Q: What does r²SCAN+rVV10 give for the etch step (*O)GeF3 + H2O(g) → *OH + GeF3(OH)(g) (H2O breaking the last Ge-O back bond; once the site has reacted with 2 HF; Ge in place of the reacting Si atom; the site also has a dative bond to *OH) on SiO₂(101) surface in the α-cristobalite phase with a silanol number of 4.9 OH/nm² (single silanols) (1.63 nm² surface cell)?
A: The highest occupied level of the slab (before the step, relative to vacuum) is -8.01 eV, the lowest unoccupied level of the slab (before the step, relative to vacuum) is -2.61 eV, the highest occupied level of the slab (after the step, with any gaseous product gone, relative to vacuum) is -8.13 eV and the lowest unoccupied level of the slab (after the step, with any gaseous product gone, relative to vacuum) is -1.62 eV.

Task: estimate the HSE06//r²SCAN+rVV10 result for initially clean Si(100)-p(2×2) with buckled dimers after adsorption of 13.5 Br atoms per nm² (1.18 nm² surface cell) (remark: a rebuilt layer, which a real surface needn't reach; r2SCAN+rVV10 missed its lab check on level shifts).
Answer: highest occupied level of the slab (relative to vacuum) -6.47 eV and lowest unoccupied level of the slab (relative to vacuum) -4.50 eV

Q: What does r²SCAN+rVV10 give for the etch step (*Ge)SiHF2 + HF(g) → *GeH + SiHF3(g) (HF breaking the last Si-Ge back bond) on H-terminated Ge(111) (one H per surface Ge atom) (1.25 nm² surface cell) (remark: its k-points omit Γ, so the gap may be too wide)?
A: The highest occupied level of the slab (before the step, relative to vacuum) is -4.89 eV, the lowest unoccupied level of the slab (before the step, relative to vacuum) is -3.41 eV and the highest occupied level of the slab (after the step, with any gaseous product gone, relative to vacuum) is -4.69 eV.

Task: estimate the r²SCAN+rVV10 result for an inhibitor layer of bis(dimethylamino)dimethylsilane (bound by SiMe2(NMe2)2 + H* → SiC4H12N* + C2H7N) on amorphous HfO₂ surface with an OH density of 6.7 nm⁻² (inhibitor coverage 0.8 nm⁻² (molecules), 1.19 nm² cell) (remark: one patch of a glass that a learned potential made; sensitive to the site).
Answer: highest occupied level of the slab (relative to vacuum) -5.47 eV and lowest unoccupied level of the slab (relative to vacuum) -1.17 eV

Q: What does r²SCAN+rVV10 give for the etch step (*N)2(*NH)SiF + H2S(g) → (*N)2SiF(SH)···*NH2 (H2S adding across the Si-N back bond (to *NH)) on β-Si₃N₄(0001) slab capped with 6.0 NH₂/nm² and 6.0 NH/nm² (1.50 nm² surface cell)?
A: The highest occupied level of the slab (before the step, relative to vacuum) is -4.42 eV, the lowest unoccupied level of the slab (before the step, relative to vacuum) is -0.56 eV and the change in the cell's outward dipole (with the products adsorbed, from the surface before the step) is -0.25 e Å.

Q: What does HSE06//r²SCAN+rVV10 give for Si₀.₅Ge₀.₅(100)-(2×1) with one H on each dimer atom, after exchanging 6.5 H per nm² for F (1.23 nm² surface cell) (remark: a rebuilt layer, which a real surface needn't reach; one random arrangement of the alloy; r2SCAN+rVV10 missed its lab check on level shifts)?
A: The highest occupied level of the slab (relative to vacuum) is -6.14 eV and the lowest unoccupied level of the slab (relative to vacuum) is -5.31 eV.